transition-state theory with Eckart tunneling on PBE0-D3(BJ)//ωB97X-D3(BJ) run on gas-phase ligand exchange Cu(iPr-amd) + Al(CH3)3 → Cu(CH3) + Al(iPr-amd)(CH3)2, iPr-amd: N,N'-diisopropylacetamidinate (remark: not checked against measurements; in ωB97M-V at 300 °C it's limited by collisions, so only an upper bound; overstated, as the saddle lies below the reactants) finished: log10 rate constant (cm3 molecule-1 s-1, 100 °C, high-P limit) = -9.5, log10 rate constant (cm3 molecule-1 s-1, 200 °C, high-P limit) = -9.5, log10 rate constant (cm3 molecule-1 s-1, 300 °C, high-P limit) = -9.4, log10 rate constant (cm3 molecule-1 s-1, 400 °C, high-P limit) = -9.4
LAK on r2SCAN geometries run on amorphous Ga-Zn oxide (Ga:Zn = 1:2), Zn atom (bonded to 4 O; 2.80 Å from the defect) at an O vacancy holding two H (charge 0; as two H on metals; the missing O was bonded to 1 Ga and 3 Zn; nearest metals Zn at 1.6 Å, Ga at 1.9 Å, Zn at 1.9 Å, Zn at 3.0 Å and Zn at 3.2 Å) (remark: such values missed their lab check; a learned potential made the glass) finished: ⁶⁷Zn quadrupole coupling constant (C_Q) = -25.5 MHz
optB88-vdW//rev-vdW-DF2 run on Ni2Si (#62), (110) surface, outer planes as cut: Ni/Ni/Ni/Si at depths of 0.0/0.2/0.6/0.8 Å, axes: 5.0 × 3.7 × 7.0 Å (remark: not checked against measurements) finished: surface energy per unit area (at mid-range chemical potentials) = 2.22 J/m²
rev-vdW-DF2 run on the reaction cyclo[CCHCHCHCHCHCHCH]* → CHCHCHCHCCHCHCH* on Al-terminated θ-CuAl2(001) (remark: this method missed its lab check; the surface itself rearranges) finished: energy barrier for the surface reaction from the adsorbed initial state = 1.28 eV
r2SCAN+rVV10 run on dehydrated a-SiO2 (strained, exposed Si sites, 1.4 free OH nm⁻²), F atom (bonded to Si of the surface; F-surface Si 1.57 Å) of reacted NF3 (split into FNO (with O from the slab, with no bond to the surface) and 2 × F (on Si)), adsorbed at a surface density of 0.69 × 10¹⁴ per cm² (remark: one small patch, and a learned potential made the glass; the surface is metastable, as it has a lower form; other products may be lower) finished: height z (z = 0 at the top heavy atom of the adsorbate-free surface) = 0.2 angstrom
r2SCAN+rVV10 run on polar orthorhombic (Pca21) Hf0.5Zr0.5O2, (001) film at 0% biaxial strain, one quasi-random Hf16Zr16O64 cell finished: V/N_cation = 33.49 Å³, avg. polar displacement of anions vs. ideal fluorite lattice sites = 0.287 angstrom, (σxx + σyy)/2 with z along the plane normal, tensile positive = 0.0 GPa
r2SCAN on r2SCAN+rVV10 geometries run on a free-standing (001) film of 8 cation layers cut from polar orthorhombic (Pca21) HfO2, polar axis c, with 1 × (OH⁻ added on the positive face and H⁺ added on the negative face) per 26 Å² cell (remark: not checked against measurements; rough, as the bare film leaves this phase) finished: reaction energy ΔE per +/− charge pair deposited on the surfaces of the adsorbate-free slab, with H2O as reactant (negative if downhill) = -0.453 eV
ωB97M-V//ωB97X-D3(BJ) run on gas-phase electron-impact dissociative ionization NS + e⁻ → S⁺ + N + 2e⁻ (remark: not checked against measurements) finished: thermochemical threshold at 0 K = 15.27 eV